Computed values

Task: estimate the LAK ΔSCF on r2SCAN geometries result for an O atom (neighbours Zn at 1.90 Å (which has 4 O), Zn at 1.95 Å (4 O), In at 2.09 Å (5 O), Zn at 2.09 Å (5 O); 3.29 Å from the defect) at an O vacancy (charge 0; the missing O was bonded to 1 In, 1 Ga and 1 Zn; nearest metals Ga at 1.6 Å, In at 2.4 Å, Zn at 2.5 Å, Zn at 2.8 Å and In at 3.0 Å) in amorphous InGaZnO$_{4}$ cooled from the melt at 270 K/ps (remark: not checked against measurements; a learned potential made the glass; it may ionize in a larger cell).
Answer: core-level O 1s binding-energy shift (relative to its element's mean in the defect-free film) -0.51 eV